Ba2Ti5O9 (P4/mmm, tetragonal) was studied in r2SCAN+rVV10, where its density equals 5.61 g/cm3, its formation energy with respect to competing phases equals 46 meV atom⁻¹, its cohesive energy of the solid equals 6.63 eV atom⁻¹ and its electronic DOS g(EF) equals 0.23 per eV per atom.